DFT results

Q: What does r²SCAN give for a neutral O vacancy (next to 2 Nb) in Ba3MnNb2O9 [P-3m1] (30-atom cell)?
A: The M_tot per cell is 10 μ_B and the maximum local spin moment is 4.255 μ_B.

Task: estimate the r2SCAN+rVV10 result for an Al-for-Fe substitution (Al(Fe)) in FeCs₄O₃ [P-1] (1/4 substitution).
Answer: M_tot per cell 13 μ_B and maximum local spin moment 3.307 μ_B

Task: estimate the PBEsol result for Ga substituting for Sn in K2SrSnBr6 [R3] (1 in 4) (remark: doubtful: the moment doesn't fit the electron count, so bands are partly filled on this k-mesh).
Answer: M_tot per cell 0.750 μ_B and maximum local spin moment 0.263 μ_B

Q: What does rev-vdW-DF2 give for a neutral Cr-on-Al antisite defect (Cr(Al)) (next to 12 Al) in Al₇Cr [Fm-3m] (32-atom supercell) (remark: doubtful)?
A: The M_tot per cell is 12.26 μ_B.

Q: What does PBEsol give for a neutral Mn vacancy in Hf5MnSb2 [C2/c] (32-atom cell) (remark: doubtful)?
A: The M_tot per cell is 0.000 μ_B.

Q: What does r2SCAN+D3(BJ)-ATM give for Cl substituting for O in Cs2TeO2F4 [C2/m] (1 in 8)?
A: The M_tot per cell is 1 μ_B and the maximum local spin moment is 0.254 μ_B.

Task: estimate the r2SCAN+rVV10 result for Pt substituting for Mn in MgMn2O4 [Fddd] (1 in 8).
Answer: M_tot per cell 3 μ_B and maximum local spin moment 3.412 μ_B

Task: estimate the AM05+U result for As substituting for O in Li6CoO4 [P42/nmc] (1 in 16).
Answer: M_tot per cell 13 μ_B and maximum local spin moment 2.658 μ_B

Task: estimate the vdW-DF result for a Mg-for-Ga substitution (Mg(Ga)) (site 1 of 2) in 2H ε-GaSe (1/16 substitution) (remark: doubtful).
Answer: M_tot per cell 0.000 μ_B and maximum local spin moment 0.000 μ_B

Task: estimate the optPBE-vdW result for a Rb-for-Sr substitution (Rb(Sr)) (6-fold site) in V₂Sr₃O₈ [R-3m] (1/12 substitution).
Answer: M_tot per cell 1 μ_B and maximum local spin moment 0.060 μ_B

Task: estimate the HSE06 result for a Be-for-Sn substitution (Be(Sn)) in SnZnCu₂S₄ [I-42m] (1/4 substitution) (remark: doubtful).
Answer: M_tot per cell 2 μ_B

Q: What does LDA give for Sb substituting for Mg in orthorhombic MgSiN2 [Pna21] (12.5% Sb)?
A: The M_tot per cell is 1 μ_B and the maximum local spin moment is 0.724 μ_B.

Task: estimate the SOGGA11 result for a Sr-for-W substitution (Sr(W)) in wolframite-type WMgO₄ (1/8 substitution).
Answer: M_tot per cell 4 μ_B and maximum local spin moment 0.728 μ_B

Task: estimate the MVS result for a Sn-for-Al substitution (Sn(Al)) (6-fold site) in Al₂CaSiO₆ [Cc] (1/8 substitution) (remark: doubtful: the moment doesn't fit the electron count, so bands are partly filled on this k-mesh).
Answer: M_tot per cell 0.864 μ_B and maximum local spin moment 0.269 μ_B

Q: What does PBEsol give for a Rb-for-Ba substitution (Rb(Ba)) (site 2 of 2) in MnBa₂O₃ [C2/c] (1/8 substitution) (remark: not the ground state)?
A: The M_tot per cell is 19 μ_B and the maximum local spin moment is 3.682 μ_B.

Q: What does r²SCAN give for Te substituting for Br (2-fold site) in InCdBr3 [Pnma] (1 in 24)?
A: The M_tot per cell is 1 μ_B and the maximum local spin moment is 0.266 μ_B.

Q: What does WC give for a neutral Al interstitial (Alᵢ) in AlIn₃P₂As₂ [P3m1] (32-atom supercell) (remark: doubtful)?
A: The M_tot per cell is 0.462 μ_B and the maximum local spin moment is 0.050 μ_B.

Q: What does r²SCAN give for a Cd-for-Y substitution (Cd(Y)) in YSrF₅ [C2/c] (1/4 substitution)?
A: The M_tot per cell is 1 μ_B and the maximum local spin moment is 0.455 μ_B.

Q: What does r2SCAN+D3(BJ) give for a neutral As vacancy (site 3 of 6) in GaAl6As6Sb [Cm] (42-atom cell)?
A: The M_tot per cell is 1 μ_B and the maximum local spin moment is 0.109 μ_B.

Q: What does r²SCAN give for PtCo₂Fe₁₃ [P4/mmm]?
A: The M_tot per cell is 39.52 μ_B and the maximum local spin moment is 2.924 μ_B.

Q: What does SCAN0 give for an As-for-Sn substitution (As(Sn)) in SnSr₂O₄ [P4₂/ncm] (1/4 substitution) (remark: doubtful)?
A: The M_tot per cell is 0.500 μ_B and the maximum local spin moment is 0.149 μ_B.

Task: estimate the r²SCAN result for a Ga-for-vanadium substitution (Ga(V)) in zircon VScO₄ (1/8 substitution).
Answer: M_tot per cell 2 μ_B and maximum local spin moment 0.357 μ_B

Q: What does r2SCAN+D3(BJ) give for a neutral vacancy on the Ga sublattice (V(Ga)) (site 1 of 5) in Al₃Ga₅P₈ [Cm] (32-atom supercell) (remark: doubtful: the moment doesn't fit the electron count, so bands are partly filled on this k-mesh)?
A: The M_tot per cell is 1.111 μ_B and the maximum local spin moment is 0.377 μ_B.

Q: What does MS-B86bl give for a Lu-for-Cd substitution (Lu(Cd)) in stannite-type CdCu₂GeTe₄ (1/4 substitution) (remark: doubtful)?
A: The M_tot per cell is 0.498 μ_B and the maximum local spin moment is 0.055 μ_B.

Task: estimate the WC result for S substituting for N (site 2 of 2) in In6N2P3As [P3m1] (1 in 8) (remark: doubtful: the moment doesn't fit the electron count, so bands are partly filled on this k-mesh).
Answer: M_tot per cell 0.715 μ_B and maximum local spin moment 0.080 μ_B

Q: What does AM05 give for a neutral vacancy on the Ge sublattice (V(Ge)) (site 2 of 5) in NiPt₄Ti₅Ge₅ [Cm] (45-atom supercell) (remark: doubtful: the moment doesn't fit the electron count, so bands are partly filled on this k-mesh)?
A: The M_tot per cell is 0.856 μ_B and the maximum local spin moment is 0.101 μ_B.

Q: What does BEEF-vdW give for a Cd-for-Li substitution (Cd(Li)) in TiCu₃LiTe₄ [P-43m] (1/4 substitution)?
A: The M_tot per cell is 0.998 μ_B and the maximum local spin moment is 0.214 μ_B.

Task: estimate the PBEsol result for a neutral Zn-on-Cr antisite defect (Zn(Cr)) in AlCr₃Zn₂Se₈ [R-3m] (28-atom supercell) (remark: doubtful: the moment doesn't fit the electron count, so bands are partly filled on this k-mesh).
Answer: M_tot per cell 14.14 μ_B and maximum local spin moment 2.859 μ_B

Q: What does EV93 give for a vanadium-for-Zn substitution in ZnCdTe₂ [P3m1] (1/9 substitution)?
A: The M_tot per cell is 3.004 μ_B and the maximum local spin moment is 2.573 μ_B.

Q: What does BEEF-vdW give for an As-for-S substitution (As(S)) in LuSBr [Pmmn] (1/8 substitution)?
A: The M_tot per cell is 0.997 μ_B and the maximum local spin moment is 0.314 μ_B.

Q: What does r²SCAN give for a Cr-for-Ga substitution (Cr(Ga)) in chalcopyrite GaCuTe₂ (1/10 substitution)?
A: The M_tot per cell is 3 μ_B and the maximum local spin moment is 3.665 μ_B.

Q: What does r²SCAN give for a neutral Ge-on-Br antisite (5-fold site) in Ba4GeBr4 [C2/m] (27-atom cell) (remark: doubtful: the moment doesn't fit the electron count, so bands are partly filled on this k-mesh)?
A: The M_tot per cell is 2 μ_B and the maximum local spin moment is 0.952 μ_B.